compound  experiment  functional  remark  result
hexagonal YGa2 (10-11) on hexagonal AlN (10-10)  -  r²SCAN+rVV10  -  shortest interatomic distance across the interface 2.01 Å; interfacial dipole energy 0.337 eV
Pm-3m Sr3BiN(100) on Pa-3 FeS2(100)  -  r²SCAN+rVV10  -  separation work 0.945 J/m^2; shortest interatomic distance across the interface 1.63 Å; interfacial dipole energy -2.49 eV
double-layer ZrSiTe  -  r²SCAN+rVV10  this method failed a lab check: work of separation  interfacial work of separation 0.456 J/m^2
cubic KZnF3 (100)/hexagonal CuAlO2 (10-10) heterointerface  -  r²SCAN+rVV10 with HSE06 band edges  -  valence band offset E_v(KZnF3) − E_v(CuAlO2) -3.47 eV; conduction band offset E_c(KZnF3) − E_c(CuAlO2) -0.596 eV
Fm-3m Al(110) on Pna21 MgGeN2(010), fit 2  -  r²SCAN+rVV10  this method failed a lab check: work of separation  separation work 2.04 J/m^2
B3 BeTe (110) on orthorhombic Bi2TeO5 (100)  -  r²SCAN+rVV10  -  separation work 0.709 J/m^2; shortest interatomic distance across the interface 1.56 Å; interfacial dipole energy 1.65 eV
Fm-3m KH(100) on Fm-3m RbF(100)  -  r²SCAN+rVV10  -  separation work 0.461 J/m^2; shortest interatomic distance across the interface 2.71 Å; interfacial dipole energy 0.718 eV
GaAs0.0625P0.3125Sb0.625–AlP heterointerface on a (110) In0.018Ga0.982As substrate  -  HSE06 with spin–orbit coupling  -  valence band offset E_v(GaAs0.0625P0.3125Sb0.625) − E_v(AlP) 1.57 eV; computed band gap of AlP 2.04 eV
monoclinic Ta2Te3 (20-1)/cubic NaBr (110) interface  -  r²SCAN+rVV10 with HSE06 band edges  this method failed a lab check: a barrier's change between two metals on one substrate  n-SBH 3.22 eV; p-SBH 2.12 eV
hexagonal Ho (0001)/cubic SrSe (100) interface  -  r²SCAN+rVV10 with HSE06 band edges  this method failed a lab check: a barrier's change between two metals on one substrate; 4f levels left out  n-SBH 0.136 eV; p-SBH 2.80 eV
Pt (001)/baddeleyite-type HfO2 (001)  Pt on HfO2: Schottky barrier for electrons = 3.3 eV (film, from band gap minus valence band offset, XPS)  r²SCAN+rVV10 with HSE06 band edges  -  n-SBH 2.42 eV
tetragonal CoPt (001)/cubic SrS (100) interface  -  r²SCAN+rVV10 with HSE06 band edges  this method failed a lab check: a barrier's change between two metals on one substrate  n-SBH 1.40 eV; p-SBH 2.01 eV
cubic Ba3SnO (100) on cubic LiBr (100)  -  r²SCAN+rVV10  this method failed a lab check: work of separation  separation work 0.393 J/m^2
InSe (0001) (P63/mmc) on hexagonal MnTe (0001)  -  r²SCAN+rVV10  -  separation work 0.182 J/m^2; shortest interatomic distance across the interface 4.00 Å; interfacial dipole energy 0.118 eV
cubic LaS (100) on cubic Yb (100)  -  r²SCAN+rVV10  -  separation work 1.00 J/m^2; shortest interatomic distance across the interface 2.82 Å
trigonal SrMg2N2 (0001)/rhombohedral double perovskite Ba2BiSbO6 (0001) heterointerface  -  r²SCAN+rVV10 with HSE06 band edges  -  valence band offset E_v(SrMg2N2) − E_v(Ba2BiSbO6) 1.25 eV; conduction band offset E_c(SrMg2N2) − E_c(Ba2BiSbO6) 1.49 eV